Calculated properties

| Compound | System | Method | Remark | Stable charge with the Fermi level at the VBM of 4H-SiC [e] |
|---|---|---|---|---|
| an O vacancy near the interface of nitrided SiO2 on the polar faces of 4H-SiC | 2.0 Å into the amorphous SiO2 from interface 1, the Si face, (0001), of 4H-SiC against nitrided SiO2, at a site bonded to 2 Si | HISS | one site in one model; shallow levels aren't counted; probably a metastable form | 2 |